According to N12, FePdPt₂ [P4/mmm] (uniaxial strain ε = -1.5% along [110]) has a volume per atom of 14.2 A^3/atom. According to SevenNet-l3i5 (machine-learned potential), strontium scandate [Cmcm] has a heat of formation of -3.32 eV/atom.